Computed values

Q: What does DFT (r2SCAN) give for BNiRu2Sc (space group P4/mmm, no. 123)?
A: The ⟨q_Bader⟩(Sc) is 1.62 e, the ⟨q_Bader⟩(Ni) is -0.23 e, the ⟨q_Bader⟩(Ru) is -0.52 e and the ⟨q_Bader⟩(B) is -0.35 e.

Q: What does DFT (r2SCAN) give for AlCuGaMn (space group Pmmm, no. 47)?
A: The ⟨q_Bader⟩(Mn) is 0.08 e, the ⟨q_Bader⟩(Cu) is -0.71 e, the ⟨q_Bader⟩(Ga) is -0.53 e and the ⟨q_Bader⟩(Al) is 1.15 e.

Q: What does r2SCAN+rVV10 give for AuO4S (space group P-1, no. 2)?
A: The ⟨q_Bader⟩(Au) is 1.00 e, the ⟨q_Bader⟩(S) is 4.00 e and the ⟨q_Bader⟩(O) is -1.25 e.

Q: What does DFT (r2SCAN) give for Al3CuHf3Rh2 (space group P-62m, no. 189)?
A: The ⟨q_Bader⟩(Hf) is 1.59 e, the ⟨q_Bader⟩(Rh) is -2.52 e, the ⟨q_Bader⟩(Cu) is -2.63 e and the ⟨q_Bader⟩(Al) is 0.97 e.

Task: estimate the r2SCAN+U result for GdNi2O4 (space group Fd-3m).
Answer: ⟨q_Bader⟩(Gd) 2.04 e, ⟨q_Bader⟩(Ni) 1.38 e and ⟨q_Bader⟩(O) -1.20 e

Task: estimate the DFT (r2SCAN) result for FeHf2Si2 (space group P4/mbm, no. 127).
Answer: ⟨q_Bader⟩(Hf) 1.43 e, ⟨q_Bader⟩(Fe) -0.27 e and ⟨q_Bader⟩(Si) -1.30 e

Task: estimate the r2SCAN+U+rVV10 result for Cl6MnNa2Pb (space group R3, no. 146).
Answer: ⟨q_Bader⟩(Na) 0.88 e, ⟨q_Bader⟩(Pb) 1.34 e, ⟨q_Bader⟩(Mn) 1.47 e and ⟨q_Bader⟩(Cl) -0.76 e

Task: estimate the DFT (r2SCAN) result for OPt (space group P4_2/mmc, no. 131).
Answer: ⟨q_Bader⟩(Pt) 0.90 e and ⟨q_Bader⟩(O) -0.90 e